Simulation summary

Formula & Case & Theory & Remark & IR intensity per cell with the field normal to the surface [km/mol] \\
\hline
amorphous HfO2 with a surface OH density of 6.7 nm⁻² & band of the bend of OH bonded to two Hf (the 4th highest in wavenumber of 5 such; one mode per cell) at the reacting site after the step O-H* + O-HfCl3* → (O)2HfCl2* + HCl (earlier: HfCl4 binds at O-H and loses Cl as HCl), cell covering 1.2 square nanometres & r2SCAN+rVV10 & not checked against measurements; one small patch, and a learned potential made the glass; the product may have lower forms & 8.1 \\